LDA run on SrH2SeS (space group P3m1) finished: mixing enthalpy with respect to P-3m1 SrH2S2 and P-3m1 SrH2Se2 = 0.940 meV atom⁻¹